Calculated properties

With PBEsol, we obtain for the band of the antisymmetric stretch of H bonded to two Si (one mode per cell) at the reacting site after the step Si2H6(g) → Si2H5* + H* (at the two atoms of one dimer (bare Si and bare Ge)) on clean 2×1-reconstructed Si(001) surface (A_cell = 2.4 nm²) (remark: not checked against measurements; the product may have lower forms; rough, from few k-points) an infrared intensity (per cell, summed over both in-plane directions) of 790 km/mol.
Calculations on the band of the umbrella of CH3 bonded to N (6 modes per cell) at the reacting site after the step N-H* + Hf(NMe2)4 → N-Hf(NMe2)3* + HNMe2 on β-Si3N4(0001) surface terminated with 6.0 NH2 and 6.0 NH per nm² (A_cell = 1.5 nm²) with PBEsol (remark: not checked against measurements; the product may have lower forms; rough, from few k-points) yield an infrared intensity (per cell, summed over both in-plane directions) of 4.9 km/mol.
Calculations on the band of the N-C stretch of CH2 bonded to C and N (mixed with the N-C stretch of CH3 bonded to N; skeletal bend at Hf bonded to three N and two O; the higher in wavenumber of 2 such; one mode per cell) at the reacting site after the step O-H* + Hf(NEtMe)4 → O-Hf(NEtMe)3* + HNEtMe on α-cristobalite SiO2(101) with 4.9 single silanols per nm² (1.6 nm² cell) with rev-vdW-DF2 (remark: not checked against measurements; the product may have lower forms) yield an infrared intensity (per cell, field normal to the surface) of 18 km/mol.
With PBEsol, we obtain for the band of the antisymmetric Hf-O stretch of O bonded to two Hf (mixed with the skeletal bend at Hf bonded to seven O; one mode per cell) at the reacting site before the step (O)2HfCl2* + H2O → (O)2HfCl(OH)* + HCl (earlier: HfCl4 binds at O-H and loses Cl as HCl, then the grafted group loses Cl as HCl to another O-H) on hydroxylated monoclinic HfO2(-111) slab carrying 2.3 bridging and 2.3 terminal OH groups per square nanometer (A_cell = 1.3 nm²) (remark: not checked against measurements) an infrared intensity (per cell, field normal to the surface) of 110 km/mol.